DFT results

When Sr2N in R-3m is calculated with PET-OMAD-S (machine-learned potential), the ΔH_f is -0.64 eV per atom. When ordered Zr0.25Ti0.75Ga0.25Al0.75 in #6 is calculated with MACE-MPA-0 (machine-learned potential), the ΔH_f is -0.42 eV per atom.